compound  space group  system  experiment  theory  result
Nb₂W₂S₇Se  P1, no. 1  -  -  r2SCAN+D3(BJ)  lattice constant a 3.270 Å; b 5.674 Å; cell parameter along the c axis 12.73 Å
Ga₇AsSb₆  Imm2, no. 44  Te_Sb defect (site 3 of 3), substituted fraction x = 1/12  -  r²SCAN  lattice constant a 4.317 Å; b 30.21 Å; cell parameter along the c axis 6.083 Å; doped-site bond distance d_avg, averaged over the 4 nearest neighbours 2.751 Å; change in average atomic volume 1.569 %
Hf5S6Se4  C2/m  Sb substituting for Se (site 1 of 2), 1 in 12  -  r2SCAN+D3(BJ)  lattice constant a 13.55 Å; b 3.677 Å; cell parameter along the c axis 14.25 Å; doped-site bond distance d_avg, averaged over the 3 nearest neighbours 2.892 Å; change in average atomic volume -0.264 %
15R-SiC  -  Mo_Si defect (site 5 of 5), 5% Mo doping  -  r²SCAN  lattice constant a 3.096 Å; cell parameter along the c axis 38.04 Å; doped-site bond distance d_avg, averaged over the 4 nearest neighbours 2.027 Å; change in average atomic volume 1.864 %
Zr₂TaC₂  C2/c, no. 15  -  -  r²SCAN  lattice constant a 5.591 Å; b 9.949 Å; cell parameter along the c axis 5.581 Å
ullmannite-type IrSbSe  -  Sn_Sb defect, substituted fraction x = 1/8  -  r²SCAN  lattice constant a 6.232 Å; doped-site bond distance d_avg, averaged over the 4 nearest neighbours 2.647 Å; change in average atomic volume 0.100 %
stishovite (SiO₂)  -  -  a = 4.18, c = 2.668 Å (stishovite), density = 4.28 g/cm³ (stishovite, ambient conditions)  r²SCAN  lattice constant a 4.183 Å; cell parameter along the c axis 2.673 Å; mass per unit volume 4.266 g/cm^3; ⟨dNN⟩ 1.762 Å; average bond length from Si to its 6 closest atoms 1.778 Å
Ba₂MgAs₂  Cmc2₁, no. 36  Rb_Ba defect (7-fold site), substituted fraction x = 1/12  -  r²SCAN  lattice constant a 4.572 Å; b 17.36 Å; cell parameter along the c axis 8.274 Å; doped-site bond distance d_avg, averaged over the 7 nearest neighbours 3.428 Å; change in average atomic volume 0.216 %
Hf₄ZrCN₄  I4mm, no. 107  -  -  r²SCAN  lattice constant a 3.222 Å; cell parameter along the c axis 22.86 Å
HfZr₂Rh₂NiAl₃  Cm, no. 8  -  -  r²SCAN  lattice constant a 7.064 Å; b 12.17 Å; cell parameter along the c axis 3.474 Å
Ca3AlO  Pm-3m  -  -  r²SCAN  lattice constant a 4.831 Å; mass per unit volume 2.404 g/cm^3; ⟨dNN⟩ 2.616 Å; average bond length from Al to its 12 closest atoms 3.416 Å
Ag5Sn2  P-1  Au substituting for Ag (next to 8 Ag and 4 Sn), 1 in 20  -  r²SCAN  lattice constant a 5.203 Å; b 7.254 Å; cell parameter along the c axis 7.702 Å; doped-site bond distance d_avg, averaged over the 12 nearest neighbours 3.006 Å; change in average atomic volume 0.011 %
AgSn₂  I4/mmm, no. 139  -  -  r²SCAN  lattice constant a 3.191 Å; cell parameter along the c axis 14.08 Å
Ga8As5Sb3  P-4  -  -  r²SCAN  lattice constant a 5.845 Å; cell parameter along the c axis 11.66 Å
Ta₂CN  P-6m2, no. 187  -  -  r²SCAN  lattice constant a 2.990 Å; cell parameter along the c axis 11.48 Å
Ni₂SnSb  Pmmn, no. 59  Cd_Sb defect, substituted fraction x = 1/8  -  r²SCAN  lattice constant a 3.950 Å; b 5.049 Å; cell parameter along the c axis 6.816 Å; doped-site bond distance d_avg, averaged over the 6 nearest neighbours 2.656 Å; change in average atomic volume -0.060 %